- Bi3GaO6 (#14): r2SCAN+SOC valence-band spin splitting Δv 0.00 meV, spin-splitting parameter α of the valence band 0.00 eV Å, conduction-band spin splitting 0.00 meV, spin-splitting parameter α of the conduction band 0.00 eV Å
- Ba2NiGe3 (#69): r2SCAN meta-GGA modulus of rigidity (G) 33.8 GPa, E-modulus 83.6 GPa, Poisson's ratio 0.24, mass per unit volume 5.81 g/cm^3, K 52.6 GPa, universal anisotropy factor AU 0.17
- Cs2NdHoO4 (#164): r2SCAN meta-GGA energy offset between the first and second valence bands 0.00 eV
- ScPd5Al (P4/mmm): r2SCAN meta-GGA small-sphere absorption in water over the 400–700 nm range 10 μm²/μm³, small-sphere absorption in water over the 700–1350 nm range 6.0 μm²/μm³
- AgBi2VO6 (R3): r2SCAN meta-GGA density of states effective mass for electrons 6.5 mₑ, conduction-band effective DOS at 300 K 4.2e+20 cm⁻³, energy separation to the next conduction band 0.14 eV, effective mass of holes 2.0 mₑ, valence band DOS mass 7.7 mₑ, effective density of states in the valence band at 300 K 5.4e+20 cm⁻³
- Ba6Ti5S15F (C2221): HSE06 hybrid DFT max. abs. magnetic moment per Ti atom (within atomic spheres) 0.39 Bohr magnetons
- Ba2Ga2Sn3 (#12): r2SCAN meta-GGA magnitude of CQ(Ga) 25.9 MHz, highest pure quadrupole resonance frequency of gallium 13.0 MHz
- WMoSeS3 (P-6m2): r2SCAN+rVV10 mean W Bader volume 12.8 Å^3, mean Mo Bader volume 12.9 Å^3, mean Se Bader volume 22.9 Å^3, mean S Bader volume 21.2 Å^3
- PdSbAs (#198): r2SCAN meta-GGA real part of the dielectric function at 633 nm 8.5, imaginary part of the dielectric function at 633 nm 35
- HfNiRu2B (#123): r2SCAN meta-GGA formation energy per atom -0.53 eV atom⁻¹
- Al2PuCmO6 (#8): r2SCAN+U average Bader charge of Al 2.60 e, average Bader charge of Pu 2.12 e, average QTAIM charge on Cm 2.11 e, average Bader charge of O -1.57 e
- BaSrBiAt (#160): r2SCAN+rVV10 At 6p orbital occupancy per atom 5.7, DOS-weighted average of E − E_VBM over occupied At 6p states -3.60 eV
- black dioptase (CuSiO3): r2SCAN meta-GGA elastic modulus c15 5.8 GPa
- Pd3Au2Zn (Cmmm): r2SCAN meta-GGA Pd 4d orbital occupancy per atom 9.5, EF-referenced center of mass of the occupied Pd 4d partial DOS -2.46 eV, Au 5d orbital occupancy per atom 9.7, EF-referenced center of mass of the occupied Au 5d partial DOS -3.98 eV, Zn 3d orbital occupancy per atom 10, EF-referenced center of mass of the occupied Zn 3d partial DOS -7.08 eV
- ordered TiGe0.75Si0.25 (#11): r2SCAN meta-GGA interband imaginary permittivity ε″ at 0.5 eV 74, interband imaginary permittivity ε″ at 0.75 eV 49, interband imaginary permittivity ε″ at 1 eV 37, interband imaginary permittivity ε″ at 1.25 eV 31, interband imaginary permittivity ε″ at 1.5 eV 24, interband imaginary permittivity ε″ at 2 eV 18
- RhPt4 (I4/m): r2SCAN meta-GGA CIE 1976 lightness 90, a* value 0.00, b* value 2, chroma in the CIE L*a*b* colour space 2
- SrCo(PO4)2 (#12): HSE06 hybrid DFT calculated energy band gap 2.05 eV
- Ti5TaIr2 (#115): r2SCAN meta-GGA modulus of rigidity (G) 55.0 GPa, E-modulus 150 GPa, Poisson's ratio 0.37, mass per unit volume 10.5 g/cm^3, K 190 GPa, universal anisotropy factor AU 0.65
- CuAlSe2 (#160): r2SCAN meta-GGA mean Cu Bader volume 15.1 Å^3, mean Al Bader volume 7.1 Å^3, mean Se Bader volume 32.6 Å^3
- AgPtO3 (#227): r2SCAN meta-GGA real part of the dielectric function at 633 nm 4.1, imaginary part of the dielectric function at 633 nm 2.2
- CaPtBi (#216): r2SCAN+rVV10 CIE 1976 lightness 61, a* value 2, b* value -15, chroma in the CIE L*a*b* colour space 15
- ZrPtSb (#62): r2SCAN meta-GGA CIE 1976 lightness 76, a* value 0.00, b* value 1, chroma in the CIE L*a*b* colour space 2
- AgBiO2 (#11): r2SCAN+rVV10 elastic modulus c46 -12.7 GPa
- NaIrCdH6 (F-43m): HSE06 hybrid DFT calculated energy band gap 4.61 eV
- BaAgBi (P63/mmc): r2SCAN+rVV10 modulus of rigidity (G) 26.2 GPa, E-modulus 64.7 GPa, Poisson's ratio 0.23, mass per unit volume 7.69 g/cm^3, K 37.8 GPa, universal anisotropy factor AU 0.39
- FeIrZn (#44): r2SCAN meta-GGA avg. Im ε_inter for λ from 800 to 2500 nm 33
- Ca2Rh4ZnSn3 (#115): r2SCAN meta-GGA unscreened Drude ħω_p 3.90 eV, minimum principal-axis bare plasma energy ħω_p,min 3.45 eV, energy of the lowest-lying plasmon 12.46 eV, quasi-static Q_LSPR (−ε1/ε2) at 633 nm 0.41, total solar absorptance of an opaque surface 38 %, visible light transmittance of a 10 nm film 31 %
- Sc3HfCu2 (#123): r2SCAN meta-GGA closest Sc–Cu contact distance 2.79 Å, closest Sc–Hf contact distance 3.20 Å
- SrLaInO4 (#29): r2SCAN meta-GGA atomic volume 15.6 Å³ per atom
- Pd2Pt3B2 (#12): r2SCAN meta-GGA calculated band gap in the presence of spin-orbit coupling 0.00 eV
- Cs2KNp3O12 (#166): r2SCAN shifted to the HSE06 gap+SOC calculated energy difference ΔE (absorption onset minus band gap) 0.24 eV, threshold energy for direct absorption of 10 per micrometer 3.08 eV, 589 nm absorption coefficient due to k-conserving transitions 0.00 per μm, maximum theoretical PV efficiency for a 0.5-micrometer-thick absorber (direct absorption only) 10.4 %
- Ca2IrP2 (C2/m): r2SCAN meta-GGA elastic modulus c46 -6.2 GPa